Computed values

KZn4B3O9 (P2/c, monoclinic) by optB88-vdW → calculated band gap 2.83 eV
orthorhombic europium(III) fluoride by rev-vdW-DF2 → calculated band gap 0.00 eV